Simulation summary

hexagonal WCrRh6 in P-6m2 by r2SCAN -> DOS at the Fermi level 0.85 per eV per atom
tetragonal V2MnFe in P4/mmm by r2SCAN -> DOS at the Fermi level 0.39 per eV per atom
Y3GeO2 in Immm by r2SCAN -> DOS at the Fermi level 0.37 per eV per atom
hexagonal Sc3CuGa5 in P-62m by r2SCAN -> DOS at the Fermi level 0.47 per eV per atom
ZrSi2 in Fddd by r2SCAN -> DOS at the Fermi level 0.32 per eV per atom
monoclinic YMn3Si2 in C2/m by r2SCAN -> DOS at the Fermi level 0.68 per eV per atom
Ni14PdPt in Amm2 by r2SCAN -> DOS at the Fermi level 0.88 per eV per atom
monoclinic Sr2YPtO6 in P21/c by r2SCAN -> DOS at the Fermi level 0.46 per eV per atom
rhombohedral CaPd4Ga2Al in R-3m by r2SCAN -> DOS at the Fermi level 0.39 per eV per atom
tetragonal Cu4ZnS4 in I-42m by r2SCAN -> DOS at the Fermi level 0.55 per eV per atom
orthorhombic CaNi5In7 in Imm2 by r2SCAN -> DOS at the Fermi level 0.59 per eV per atom
tetragonal Ti4ZnAl4 in I4/mmm by r2SCAN -> DOS at the Fermi level 0.71 per eV per atom
tetragonal La2Pd3ZnSb4 in P-4m2 by r2SCAN -> DOS at the Fermi level 0.27 per eV per atom
tetragonal Ca4Pd3Zn in I4/mcm by r2SCAN -> DOS at the Fermi level 0.43 per eV per atom
tetragonal Sr2MnPt4Sn3 in P-4m2 by r2SCAN -> DOS at the Fermi level 0.43 per eV per atom
monoclinic Y4Sb2AsSe in P2/m by r2SCAN+rVV10 -> DOS at the Fermi level 0.23 per eV per atom